Simulation summary

ScGe2BiSe5 (space group P3m1, #156), silver dopant on a germanium site (AgGe) (site 2 of 2), substitution level 1/8 by rVV10 → density of electronic states g(E) within roughly 0.4 eV on either side of the Fermi level 0.186 states/eV per atom
Hf4ZrSe8Te2 (space group Cm) by rVV10 → density of electronic states g(E) within roughly 0.4 eV on either side of the Fermi level 0.196 states/eV per atom
Sc5CSe4 (space group I4/m, #87), phosphorus dopant on a selenium site (PSe), substitution level 1/12 by DFT (PBEsol) → density of electronic states g(E) within roughly 0.4 eV on either side of the Fermi level 0.433 states/eV per atom
AgCu7 (space group Cmmm), neutral Ag-on-Cu antisite (site 3 of 3), 32-atom cell by HSE12 → density of electronic states g(E) within roughly 0.4 eV on either side of the Fermi level 0.203 states/eV per atom
Hf (space group Im-3m) by MS2 → density of electronic states g(E) within roughly 0.4 eV on either side of the Fermi level 1.914 states/eV per atom
ordered W0.2Mo0.8Ge2 (space group Fmmm, #69) by HSE06 hybrid DFT → density of electronic states g(E) within roughly 0.4 eV on either side of the Fermi level 0.118 states/eV per atom
9R-BaRuO3 (space group R-3m), Zn substituting for Ru (site 2 of 2), 1 in 6 by r2SCAN meta-GGA → density of electronic states g(E) within roughly 0.4 eV on either side of the Fermi level 0.591 states/eV per atom
NbMoSn4 (space group I4/mcm, #140), aluminum dopant on a tin site (AlSn), dopant: Al, 12.5% by DFT (PBEsol) → density of electronic states g(E) within roughly 0.4 eV on either side of the Fermi level 0.605 states/eV per atom
ordered HfSe1.25Te0.75 (space group P3m1, #156), antimony dopant on a selenium site (SbSe) (site 3 of 5), substitution level 1/15 by rev-vdW-DF2 (remark: doubtful: the average over energy may be far from the value at the Fermi level itself, and can even change the other way) → density of electronic states g(E) within roughly 0.4 eV on either side of the Fermi level 0.263 states/eV per atom
Nb3Ni (space group Pm-3n, #223), cobalt dopant on a nickel site (CoNi), substitution level 1/8 by DFT (PBEsol) → density of electronic states g(E) within roughly 0.4 eV on either side of the Fermi level 1.119 states/eV per atom
PdAu (space group R-3m, #166), silver dopant on a gold site (AgAu), substitution level 1/16 by DFT (PBEsol) → density of electronic states g(E) within roughly 0.4 eV on either side of the Fermi level 0.763 states/eV per atom
Hf2Mo4CN5 (space group C2), neutral C-on-N antisite (site 2 of 3), 36-atom cell by HISS → density of electronic states g(E) within roughly 0.4 eV on either side of the Fermi level 0.263 states/eV per atom
ScPd14Ag (space group P4/mmm), neutral Pd vacancy (site 5 of 5), 32-atom cell by r²SCAN+D3(BJ) → density of electronic states g(E) within roughly 0.4 eV on either side of the Fermi level 1.106 states/eV per atom
L12 CrPt3 (space group Pm-3m), Re substituting for Cr, 1 in 8 by HSE06 hybrid DFT → density of electronic states g(E) within roughly 0.4 eV on either side of the Fermi level 0.726 states/eV per atom, spin polarization near E_F 33.79 %, total spin magnetic moment of the cell 25.04 μB, max. atomic spin moment m_s 3.703 μB
L12 TiPt3 (space group Pm-3m), Sc substituting for Ti, 1 in 8 by DFT (PBEsol) (remark: doubtful) → density of electronic states g(E) within roughly 0.4 eV on either side of the Fermi level 0.551 states/eV per atom
ZrCo4Pd (space group F-43m, #216), neutral zirconium antisite on the palladium site (ZrPd), calculated in a cell of 24 atoms by r2SCAN meta-GGA → density of electronic states g(E) within roughly 0.4 eV on either side of the Fermi level 0.817 states/eV per atom, spin polarization near E_F -48.64 %, total spin magnetic moment of the cell 21.95 μB, max. atomic spin moment m_s 1.689 μB